Calculated properties

tetragonal magnesium iodide (No. 137) by DD-RSH-CAM with spin-orbit coupling -> calculated excess of the least direct gap over the band gap by DD-RSH-CAM 0.00 eV
monoclinic Bi(IO3)2Br (No. 5) by DD-RSH-CAM with spin-orbit coupling -> calculated excess of the least direct gap over the band gap by DD-RSH-CAM 0.06 eV